First-principles data

HSE06//r²SCAN+rVV10 gives 4H-SiC(0001), with one H on each top Si atom, after replacing 3.1 H per nm² by Br (0.98 nm² cell) (remark: on the hexagonally stacked one of this polytype's two terraces; r2SCAN+rVV10 missed its lab check on level shifts) a change in the vacuum level from the unmodified surface, with potentials aligned deep in the slab of 0.40 eV.